Cs₂BeSe₂ [Cmmm]; r2SCAN+rVV10; mean Cs Bader volume: 38.3 Å3; mean Be Bader volume: 3.4 Å3; mean Se Bader volume: 48.5 Å3
Sc₄HfAs₅ [Immm]; r2SCAN; DOS(EF): 0.20 per eV per atom
K₂LiCdCl₅ [Cmc2₁]; HSE06; calculated energy band gap: 5.17 eV
ScZr₂NiIr₂Al₃ [Amm2]; r2SCAN; Ir 5d orbital occupancy per atom: 8.0; EF-referenced center of mass of the occupied Ir 5d partial DOS: -3.10 eV; Al 3p orbital occupancy per atom: 2.4; EF-referenced center of mass of the occupied Al 3p partial DOS: -3.08 eV